With DFT (r2SCAN), we obtain for AuIn5S4Se4 (P-42m) a calculated electronic band gap of 0.68 eV.

With MACE-MPA-0 (machine-learned potential), we obtain for the Ta-Ti-Nb-Fe compound Ta4TiNbFe2 (P4/mmm) a cell volume per atom of 16.2 Å³/atom.

Calculations on Ta5VPt2 (P-4m2) with MACE-MPA-0 (machine-learned potential) yield a minimum optical phonon frequency ω_min at the Γ point (imaginary modes negative) of 75.76 cm-1.

With hybrid DFT (HSE06), we obtain for stannite Ag2ZnSiSe4 (-1.5% biaxial strain parallel to (001)) a cell volume per atom of 24.1 Å³/atom.

Calculations on Al1 As1 B3 N3 (Pmm2) with PET-OMat-S (machine-learned potential) yield an E_f of -0.62 eV/atom.

With DFT (PBEsol), we obtain for the chromium nickel antimonide CrNi6Sb (P4/mmm) a N(E) within ~0.2 eV of EF of 1.010 states/eV per atom, a spin polarisation in the vicinity of the Fermi level of 51.75 % and a maximum local spin moment of 1.948 μ_B.

With HSE06+D3(BJ), we obtain for C3HClTe3 (P2_1/c) a calculated electronic band gap of 1.40 eV.

With rev-vdW-DF2, we obtain for the copper tin telluride Cu2SnTe3 (P2_1/m) (using the Cu2TiTe3 cell parameters) an average nearest-neighbor distance of 2.669 Å and a mean Sn-site bond distance (CN = 10) of 2.980 Å.

Calculations on the Y-Zn-Al compound YZnAl (P6_3/mmc) (biaxially strained by -3.6% in the (0001) plane, cell otherwise fixed) with SG4 (remark: doubtful: the average over energy may be far from the value at the Fermi level itself, and can even change the other way) yield a N(E) within ~0.2 eV of EF of 0.564 states/eV per atom.

With SevenNet-0 (machine-learned potential), we obtain for the magnesium rhodium cobalt carbide MgRhCo2C (P4/mmm) (+0.75% biaxial strain parallel to (001)) a cell volume per atom of 11.9 Å³/atom.

Calculations on the Ca-Pt-Al-Sn compound CaPt2AlSn (P4/nmm) (uniaxially strained by +2% along [110]) with DFT (r2SCAN) yield a unit-cell edge length a of 4.267 Å, a lattice parameter c of 11.20 Å, a theoretical density of 9.382 g/cm³, an average nearest-neighbor distance of 2.722 Å, a smallest first-neighbour distance of calcium of 3.238 Å and a d_max from Ca to its first coordination shell of 3.646 Å.

Calculations on delafossite CuInO2 ([0001]–[11-20] shear strain: +1.12%) with DFT (r2SCAN) (remark: doubtful) yield a hole effective mass (harmonic mean over directions) of 3.217 m₀.

Calculations on the lead cadmium telluride Pb3CdTe4 (P-43m) with GFN1-xTB (tight binding) yield a single-crystal elastic constant C11 of 50.65 GPa, a single-crystal elastic constant C12 of 41.24 GPa and a single-crystal elastic constant C44 of -8.93 GPa.

With hybrid DFT (HSE06), we obtain for the Zn-Ni compound ZnNi5 (Cmmm) (uniaxially strained by -3% along [100]) (remark: doubtful: the cells may be in different spin or electronic states, so their differences needn't come from the stated change) a net magnetization of 0.57 μ_B/atom.

Calculations on Mo1 Pt3 Se5 Te3 (P3m1) with vdW-DF-cx (remark: doubtful: it includes the strain energy of another functional's geometry) yield an E_f of -0.21 eV/atom.

Calculations on Ge1 H4 (P2_12_12_1) with evGW@r2SCAN yield an optical absorption threshold at 10 per micron of 10.43 eV, a reflectivity at 589 nm of 3.909 %, a refractive index at 589 nm of 1.493, a k at 589 nm of 0.000, a refractive index at 193 nm of 1.608 and a k at 193 nm of 0.000.